Simulation summary

We ran HSE06 on interstitial Pd in wurtzite ZnO (P63mc) (with the pure elements as reservoirs) (remark: a lower state may be missing; a hybrid suits this metal reservoir poorly; not checked against measurements) and found that its formation energy with the Fermi level at midgap is 3.60 eV, its thermodynamically stable charge state at EF = E_VBM + Eg/2 is 1 e, its E_form at the VBM (q = +2) is 1.45 eV, its E_form at the VBM (q = +1) is 2.33 eV and its E_form at the VBM (q = 0) is 4.07 eV. When W on Ge's site in cristobalite-like GeSe2 (I-42d) (in the growth that favours it most, with chemical potentials relative to the elements of -1.83 eV for W and -0.9 eV for Ge) is calculated with r²SCAN+rVV10 with HSE06 band edges (remark: not checked against measurements), the formation energy with the Fermi level at midgap is 2.23 eV. We ran r²SCAN with HSE06 band edges on B on Ga's site in α-Ga2O3 (R-3c) (with the pure elements as reservoirs) (remark: not checked against measurements) and found that its formation energy with the Fermi level at midgap is 0.39 eV and its thermodynamically stable charge state at EF = E_VBM + Eg/2 is 0.00 e. We ran HSE06 on a Ti interstitial (Ti_i) in h-BN (P63/mmc) (using elemental reference phases for the atomic chemical potentials) (remark: a lower state may be missing; a hybrid suits this metal reservoir poorly; not checked against measurements) and found that its formation energy with the Fermi level at midgap is 2.33 eV, its thermodynamically stable charge state at EF = E_VBM + Eg/2 is 1 e, its E_form at the VBM (q = +2) is -2.04 eV, its E_form at the VBM (q = +1) is -0.42 eV, its E_form at the VBM (q = 0) is 3.53 eV and its E_form at the VBM (q = -1) is 8.33 eV. When I on Se's site in 2H-WSe2 (P63/mmc) (with the pure elements as reservoirs) is calculated with r²SCAN+rVV10 with HSE06 band edges (remark: not checked against measurements), the formation energy with the Fermi level at midgap is 2.04 eV and the thermodynamically stable charge state at EF = E_VBM + Eg/2 is 1 e. We ran r²SCAN+rVV10 with HSE06 band edges on La on In's site in In3AlAs4 (P-43m) (an ordered alloy, with the pure elements as reservoirs) (remark: not checked against measurements) and found that its formation energy with the Fermi level at midgap is -0.81 eV and its thermodynamically stable charge state at EF = E_VBM + Eg/2 is 0.00 e. When a Mo interstitial (Mo_i) in corundum (Al2O3) (using elemental reference phases for the atomic chemical potentials) is calculated with HSE06 (remark: a lower state may be missing; the guest may have taken a host atom's site; a hybrid suits this metal reservoir poorly; not checked against measurements), the formation energy with the Fermi level at midgap is 8.12 eV, the thermodynamically stable charge state at EF = E_VBM + Eg/2 is 3 e, the E_form at the VBM (q = +5) is -7.31 eV, the E_form at the VBM (q = +4) is -6.32 eV and the E_form at the VBM (q = +3) is -4.04 eV. When Gd on Hf's site in HfZrO4 (Cmmm) (with the pure elements as reservoirs) is calculated with rev-vdW-DF2 with HSE06 band edges (remark: the guest's 4f shell is frozen; not checked against measurements), the formation energy with the Fermi level at midgap is 1.27 eV and the thermodynamically stable charge state at EF = E_VBM + Eg/2 is -1 e. We ran rev-vdW-DF2 with HSE06 band edges on P on W's site in 2H-WS2 (P63/mmc) (with the pure elements as reservoirs) (remark: not checked against measurements) and found that its formation energy with the Fermi level at midgap is 4.60 eV and its thermodynamically stable charge state at EF = E_VBM + Eg/2 is -1 e. We ran rev-vdW-DF2 with HSE06 band edges on interstitial Mg in tetragonal BaTiO3 (P4mm) (with the pure elements as reservoirs) (remark: the perfect host is probably unstable at 0 K; a lower state may be missing; not checked against measurements) and found that its formation energy with the Fermi level at midgap is -0.47 eV and its thermodynamically stable charge state at EF = E_VBM + Eg/2 is 2 e. When Cr on the Zn site (Cr_Zn) in ZnSe (using elemental reference phases for the atomic chemical potentials) is calculated with r²SCAN with HSE06 band edges (remark: not checked against measurements), the formation energy with the Fermi level at midgap is 1.13 eV and the thermodynamically stable charge state at EF = E_VBM + Eg/2 is 0.00 e. We ran HSE06 on Y on the Zr site (Y_Zr) in PbZrO3 (Pbam) (using elemental reference phases for the atomic chemical potentials) (remark: a hybrid suits this metal reservoir poorly; not checked against measurements) and found that its formation energy with the Fermi level at midgap is 0.86 eV, its thermodynamically stable charge state at EF = E_VBM + Eg/2 is -1 e and its E_form at the VBM (q = -1) is 2.81 eV. We ran HSE06 on Bi on the Ge site (Bi_Ge) in ordered Ge0.25Si0.75 (P-4m2) (atomically ordered alloy, each species in equilibrium with its pure elemental phase) (remark: not checked against measurements) and found that its formation energy with the Fermi level at midgap is 1.34 eV, its thermodynamically stable charge state at EF = E_VBM + Eg/2 is 1 e, its E_form at the VBM (q = +1) is 0.88 eV and its E_form at the VBM (q = 0) is 1.66 eV. When Bi on Mg's site in MgO (Fm-3m) (with the pure elements as reservoirs) is calculated with r²SCAN with HSE06 band edges (remark: not checked against measurements), the formation energy with the Fermi level at midgap is 7.25 eV and the thermodynamically stable charge state at EF = E_VBM + Eg/2 is 1 e. We ran r²SCAN with HSE06 band edges on a Ru interstitial (Ru_i) in CuAu-ordered Ga0.5Al0.5As (atomically ordered alloy, each species in equilibrium with its pure elemental phase) (remark: a lower state may be missing; not checked against measurements) and found that its formation energy with the Fermi level at midgap is 2.52 eV and its thermodynamically stable charge state at EF = E_VBM + Eg/2 is 0.00 e. We ran rev-vdW-DF2 with HSE06 band edges on an Ag interstitial (Ag_i) in InP (using elemental reference phases for the atomic chemical potentials) (remark: a lower state may be missing; not checked against measurements) and found that its formation energy with the Fermi level at midgap is 1.33 eV and its thermodynamically stable charge state at EF = E_VBM + Eg/2 is 1 e.